bixbyite In$_{2}$O$_{3}$, Mo$_\text{In}$–O$_\text{i}$, charge 0, spin 1/2, on the In site with 6 O at a mean 2.19 Å, about C1 symmetry, nucleus: Mo with 7 O at 1.80 to 2.38 Å, part of the defect and with the most spin | hybrid DFT (HSE06) (remark: transition-metal guests' couplings missed their lab check; the orbital term is left out, and may be large) | isotropic hyperfine coupling constant a$_{iso}$ of ⁹⁵Mo: 93.7 MHz | molybdenum-95 axial hyperfine coupling b (A∥ = a + 2b): 35.0 MHz
C (space group Fd-3m), Mo on C's site, charge -1, spin 1/2, about D2d symmetry, nucleus: Mo with 12 C at 1.86 to 2.59 Å, part of the defect and with the most spin | DD-PBE0 on HSE06 geometries (remark: transition-metal guests' couplings missed their lab check; the orbital term is left out, and may be large) | isotropic hyperfine coupling constant a$_{iso}$ of ⁹⁵Mo: 45.3 MHz | molybdenum-95 axial hyperfine coupling b (A∥ = a + 2b): -23.4 MHz
tetragonal SrTiO$_{3}$ (space group I4/mcm), Mo$_\text{Ti}$ defect, charge -1, spin 3/2, about C4h symmetry, nucleus: Mo with 6 O at 2.02 Å, part of the defect and with the most spin | r2SCAN on HSE06 geometries (remark: transition-metal guests' couplings missed their lab check; some of the distortion may be the host's own; the orbital term is left out, and may be large) | isotropic hyperfine coupling constant a$_{iso}$ of ⁹⁵Mo: 66.8 MHz | molybdenum-95 axial hyperfine coupling b (A∥ = a + 2b): 0.07 MHz